Calculated properties

SrLaSi3 (space group Cmcm) by PET-MAD-S 1.6 (machine-learned potential) => incompressibility 57 GPa
Y3BiTe2 (space group C2/m) by r²SCAN => incompressibility 63 GPa
CoNiRuV (space group Pmmm, orthorhombic) by GGA-PBEsol => incompressibility 265 GPa
AsH<sub>2</sub>Rb<sub>4</sub>SbSn<sub>2</sub> (space group Pm, monoclinic) by PET-OMat-S (machine-learned potential) => incompressibility 15 GPa
Ta3NbW4 (space group Pmmm) by PET-MAD-S 1.6 (machine-learned potential) => incompressibility 178 GPa
Ti3WNi2 (space group P4/mmm) by PET-OMat-S (machine-learned potential) => incompressibility 157 GPa
AgGaO<sub>8</sub>S<sub>2</sub> (space group C2/m, monoclinic) by r²SCAN => incompressibility 56 GPa
PbPd<sub>8</sub>Sn<sub>3</sub> (space group Pm, monoclinic) by PET-MAD-S 1.6 (machine-learned potential) => incompressibility 114 GPa
Al<sub>2</sub>Ge<sub>2</sub>Sr (space group Fmmm, orthorhombic) by r²SCAN (remark: doubtful: it relaxed to a cell whose proportions differ from the given one's by over 8%) => incompressibility 51 GPa
AuBa<sub>8</sub>N<sub>2</sub> (space group C2/m, monoclinic) by HSEsol => incompressibility 8 GPa
GaInZn (space group C2/m, monoclinic) by PET-OMAD-S (machine-learned potential) => incompressibility 55 GPa
AlGa2Se3 (space group P-1) by r²SCAN+D3(BJ) => incompressibility 31 GPa
Ca<sub>4</sub>HfO<sub>8</sub>Pt (space group P2/m, monoclinic) by MACE-MPA-0 (machine-learned potential) => incompressibility 119 GPa
CoAsO4 (space group C2/m) by rVV10 => incompressibility 80 GPa
In2AlGaSe4 (space group P1, no. 1) by r²SCAN => incompressibility 18 GPa
Cd<sub>8</sub>S<sub>4</sub>SeTe<sub>3</sub> (space group Cm, monoclinic) by PET-MAD-S 1.6 (machine-learned potential) => incompressibility 48 GPa